vacuum-separated Hf₀.₅Zr₀.₅O₂ (010) slab containing 6 cation planes and constructed from the non-centrosymmetric orthorhombic structure (space group Pca2_1), polar axis c, Hf and Zr in alternate planes, 2×1 cell, bare, doped with 2 N for O and 1 O vacancy per 53 Å² cell, dopants in the outermost cation layer | one-shot HSE06 on r²SCAN+rVV10 orbitals and geometries (remark: the same calculation in r2SCAN+rVV10 missed its lab check; the doped film is only metastable with the dopants in the middle; includes a rearrangement of a face with the dopants in the middle) | E_seg relative to the film center (negative favors segregation) -0.077 eV per N